At the transition-state theory on ωB97M-V//r2SCAN+rVV10 level, the reaction O-H* + Mo(cht)(CO)3 → O-Mo(CO)3(cht·H)* (Mo(cht)(CO)3 = tricarbonyl(cycloheptatriene)molybdenum) at a full inhibitor layer of acetic acid (bound by AcOH + OH* → C2H3O2* + H2O; 3.4 per nm²) on amorphous SiO2 with 4.1 OH per 100 Å² of surface (in-plane cell area 1.45 nm², pressure of the gas 10 Pa) (remark: not checked against measurements; one patch of a glass that a learned potential made; the product can fall back, so it assumes a further step that takes 1 s; the slab has a lower form; with estimated vibrations) shows a log10 of the net rate per site in s⁻¹, ignoring competing reactions (150 °C) of -22.1, a log10 of the net rate per site in s⁻¹, ignoring competing reactions (250 °C) of -20.6 and a log10 of the net rate per site in s⁻¹, ignoring competing reactions (350 °C) of -19.5.